Mn2CoS2O4 in Cm, +1.6% uniaxial strain along [010], other dimensions held by HISS -> computed VBM–CBM gap 0.00 eV
intermetallic Fe3Pt in P2/m by HSE -> magnetic moment 2.38 Bohr magnetons per atom [measured: Fe3Pt (Cu3Au (L1_2) type, ordered, Pm-3m): saturation moment per atom 2.2 μB (extrapolated to 0 K, magnetization)]